Simulation summary

Compound	Case	Theory	Remark	Result
one N atom replacing one O atom in amorphous In-Ga-Zn oxide (In:Ga:Zn atomic ratio 1:1:4)	relative to half a molecule each of N2 and O2, electron chemical potential at the CBM, O site with original nearest neighbours Ga at 1.84, 1.88 Å and Zn at 2.02, 2.25 Å	DD-PBE0	a learned potential made the glass; not checked against measurements, and a related check on crystals missed; one site in one model; includes a lasting rearrangement of the glass	E^f (q = -1) 3.27 eV
O vacancy near the interface of HfO2/SiO2 on Si(001)	0.1 Å into the amorphous HfO2 from interface 2, the first interface of SiO2 with HfO2, at a site bonded to 2 Hf + 1 Si, Fermi level at the VBM of Si, against O2 molecules	r2SCAN meta-GGA	one site in one model; the defect moves or rebonds away from this site; includes a wider rearrangement of the stack; not converged with the cell's size; a lower structure may be missing; not checked against measurements	defect formation energy E_f for q = +2 4.48 eV
fluorine interstitial defect in amorphous In-Ga-Zn oxide of metal composition In:Ga:Zn = 4:1:1	site of a twofold-coordinated fluoride anion at charge -1, F–Ga and F–In distances of 1.88 and 2.32 Å respectively, Fermi energy at the conduction band edge, with respect to ½F2	HSE06 (relaxed in HSE06)	a learned potential made the glass; not checked against measurements; one site in one model	E^f (q = -1) -2.62 eV
CH2OH adsorbed on ethylbenzene-precovered Ru(10-15) (1.8 PhEt/nm²)	1.69 nm² cell, PhEt: ethylbenzene	RPBE//rev-vdW-DF2	the same calculation in rev-vdW-DF2 missed its lab check on clean surfaces	formation energy relative to CH4(g), H2O(g) and H2(g) 1.47 eV
CHC(CF3)O/Rh(111) adsorption system	-	RPBE//rev-vdW-DF2	the same calculation in rev-vdW-DF2 missed its lab check	formation energy (gas-phase reference states: CH4, H2O, HF, H2) 6.49 eV
Rh(CH2CHCH2)2 adsorbed on Al/Rh-terminated RhAl(110)	-	r2SCAN+rVV10//rev-vdW-DF2	the same calculation in rev-vdW-DF2 missed its lab check	formation energy w.r.t. Rh(s) + CH4(g) + H2(g) 5.40 eV
SiH2I adsorbed on Ru/Si-terminated CsCl-type RuSi(110) precovered with 6.2 CO per nm²	periodic surface cell of 0.97 square nanometres	rev-vdW-DF2	this method missed its lab check on clean surfaces	formation energy relative to SiH4(g), HI(g) and H2(g) -1.91 eV; change in E_ads with respect to the pristine surface (positive = less strongly bound) 0.40 eV
missing O atom near the interface of amorphous Al2O3 with amorphous InGaZnO4	3-coordinated site (all Al) in a-Al2O3, 3.1 Å away from interface 2, EF at the top of the a-InGaZnO4 valence band, μ set by molecular O2	HISS	one site in one model; not converged with the cell's size; a lower structure may be missing; not checked against measurements	defect formation energy E_f for q = +2 -3.00 eV
Mo(cyclo[CCHCHCHCH])Cp adsorbed on Si-terminated Mo3Si(110)	-	rev-vdW-DF2	this method missed its lab check	formation energy w.r.t. Mo(s) + CH4(g) + H2(g) 9.73 eV
atomic O on (CH3)3CN-precovered Mo(110) (2.9 (CH3)3CN/nm²)	periodic surface cell of 1.75 square nanometres	RPBE//rev-vdW-DF2	the same calculation in rev-vdW-DF2 missed its lab check on clean surfaces	formation energy (reference species: H2O(g), H2(g)) -1.38 eV
atomic C adsorbed on Mo/N-terminated β-Mo2N(001)	-	r2SCAN+rVV10//rev-vdW-DF2	the same calculation in rev-vdW-DF2 missed its lab check	formation energy (reference species: CH4(g), H2(g)) 0.73 eV
an interstitial N2 molecule in amorphous In-Ga-Zn oxide (In:Ga:Zn = 2:1:1)	at a site beside a void where it rests at charge 0 as an N2 molecule, with N bonded to no metal, and N bonded to no metal, Fermi level at the conduction band minimum, against N2 gas	r2SCAN meta-GGA	a learned potential made the glass; not checked against measurements; without dispersion; one site in one model	E^f (q = 0) 1.15 eV
Ti(cyclo[CCHCHCHCHCH]) adsorbed on Si-terminated TiSi(210) (axes b < c < a)	-	rev-vdW-DF2	this method missed its lab check	formation energy w.r.t. Ti(s) + CH4(g) + H2(g) 5.27 eV
Cl on O's site in amorphous In-Ga oxide (In:Ga = 1:1)	at an O site originally bonded to Ga at 1.88 Å, Ga at 1.90 Å, In at 2.18 Å, Fermi level at the conduction band minimum, against ½Cl2 and ½O2	HISS	a learned potential made the glass; not checked against measurements; one site in one model; may include the glass's own relaxation	E^f (q = +1) 2.85 eV; E^f (q = -1) 3.80 eV
Ir(CH3C(O)CC(CH3)O) adsorbed on Ir(111)	-	r2SCAN+rVV10//rev-vdW-DF2	the same calculation in rev-vdW-DF2 missed its lab check	formation energy w.r.t. Ir(s) + CH4(g) + H2O(g) + H2(g) 6.27 eV
adsorbed cyclo[C(CH3)(SiCl2)CHCHCHCH] on the Si-terminated PtSi(011) surface (axes b < a < c)	-	optB88-vdW//rev-vdW-DF2	the same calculation in rev-vdW-DF2 missed its lab check	formation energy (gas-phase reference states: CH4, SiH4, HCl, H2) 2.26 eV
SiCH3 adsorbed on the Si-terminated NbSi2(10-12) surface	-	rev-vdW-DF2	this method missed its lab check	formation energy relative to CH4(g), SiH4(g) and H2(g) -0.65 eV
Ir(CH2CHCH2)2(CH2CHCH) adsorbed on Si-terminated IrSi(011) (axes b < a < c)	-	r2SCAN+rVV10//rev-vdW-DF2	the same calculation in rev-vdW-DF2 missed its lab check	formation energy w.r.t. Ir(s) + CH4(g) + H2(g) 8.33 eV
F on O's site in amorphous In-Zn oxide (In:Zn = 1:2)	at an O site originally bonded to Zn at 1.92 Å, Zn at 1.99 Å, Zn at 2.08 Å, In at 2.10 Å, Fermi level at the conduction band minimum, against ½F2 and ½O2	DD-PBE0	a learned potential made the glass; not checked against measurements; one site in one model	E^f (q = -1) 0.63 eV
c-CH(Si)CHCHCHCH on NiSi(111) with mixed Ni/Si termination	-	rev-vdW-DF2	this method missed its lab check	formation energy relative to SiH4(g), CH4(g) and H2(g) 4.17 eV
CH3CH2CH adsorbed on Si-terminated hexagonal MoSi2(10-11)	-	rev-vdW-DF2	this method missed its lab check	formation energy (reference species: CH4(g), H2(g)) 1.51 eV
Ta((CH3)3CN)(HN(CH3)2)(NH2) adsorbed on N-terminated ε-TaN(10-11)	-	RPBE//rev-vdW-DF2	the same calculation in rev-vdW-DF2 missed its lab check	formation energy w.r.t. Ta(s) + CH4(g) + NH3(g) + H2(g) 3.65 eV
Zr vacancy (V_Zr) in amorphous Ni50Zr50	averaged over sites	r2SCAN meta-GGA	not checked against measurements; a learned potential made the glass; only 2 sites gave a value; sites were chosen for an easy hop of the host's atom	energy of formation with respect to bulk Zr 2.31 eV
fluorine interstitial defect in amorphous In-Ga-Zn oxide of metal composition In:Ga:Zn = 5:1:3	fluoride site at q = -1, bond lengths F–In 2.23 and 2.26 Å, F–Zn 2.24 Å, EF at the CBM, referenced to ½F2	DD-PBE0	a learned potential made the glass; not checked against measurements; one site in one model	E^f (q = -1) -3.19 eV
N(CH3)2/W(110) adsorption system	-	RPBE//rev-vdW-DF2	the same calculation in rev-vdW-DF2 missed its lab check	formation energy relative to CH4(g), NH3(g) and H2(g) 1.77 eV
CH3CHCH on Hf/N-terminated HfN(100)	-	rev-vdW-DF2	this method missed its lab check; the program warned about an electronic state	formation energy (reference species: CH4(g), H2(g)) 2.43 eV
one F atom replacing one O atom in amorphous In-Ga-Zn oxide (In:Ga:Zn atomic ratio 1:3:6)	O site with Ga–O = 1.93 Å and Zn–O = 1.96, 1.99, 2.05 Å before defect formation, EF = E_CBM, chemical potentials from ½F2 and ½O2	HSE06 (relaxed in HSE06)	a learned potential made the glass; not checked against measurements; one site in one model	E^f (q = +1) -0.46 eV; E^f (q = -1) 1.15 eV
a-In-Ga-O (In:Ga = 3:1) containing an H_i defect	averaged across sites, EF at the CBM, relative to half the H2 energy	HSE06 hybrid DFT	a learned potential made the glass; not checked against measurements; some of its traps are shallow in r2SCAN, and may ionise in a larger cell	E^f (q = -1) 1.00 eV; formation energy of the defect with charge -1 (non-hydride configurations excluded at charge -1) 1.56 eV
O interstitial in amorphous InGaZnO4	at a site where it rests at charge 0 as a peroxide ion, with O bonded to In at 2.12 Å, In at 2.16 Å, and O bonded to In at 2.11 Å, Fermi level at the conduction band minimum, against ½O2	HISS	a learned potential made the glass; not checked against measurements, and a related check on crystals missed; one site in one model	E^f (q = 0) 0.82 eV; E^f (q = -2) -2.25 eV
one N atom replacing one O atom in amorphous In-Ga-Zn oxide (In:Ga:Zn atomic ratio 1:4:1)	O site originally coordinated by three Ga at 1.88, 1.89 and 2.00 Å, Fermi level at the CBM, relative to ½N2 and ½O2	HSE06 (relaxed in HSE06)	a learned potential made the glass; not checked against measurements, and a related check on crystals missed; one site in one model; may include the glass's own relaxation; includes a lasting rearrangement of the glass	E^f (q = +1) 6.33 eV
one Cl atom replacing one O atom in a-In2O3	fourfold oxygen site, In–O bonds of 2.06, 2.13, 2.21 and 2.44 Å before substitution, εF at the CBM, ½Cl2 and ½O2 as references	HSE06 hybrid DFT	a learned potential made the glass; not checked against measurements; one site in one model	E^f (q = +1) 1.46 eV
CoO(tmeda) adsorbed on Co(0001)	tmeda: tetramethylethylenediamine	rev-vdW-DF2	this method missed its lab check	formation energy w.r.t. Co(s) + CH4(g) + NH3(g) + H2O(g) + H2(g) 4.26 eV